- BaPd2Al2 in I4/mmm, No. 139: r2SCAN meta-GGA compression modulus 43 GPa